DFT results

compound  system  theory  remark  conversion energy ΔE$_{conv}$ [eV]
clean a-HfO$_{2}$  reaction Hf* + SiF4(g) → [1 Si in Hf's place]* + HfF4(g) at a top Hf atom (originally bonded to 5 O), 1.19 nm² surface cell  RPBE//r2SCAN+rVV10  not checked against measurements; one patch of a glass that a learned potential made  0.52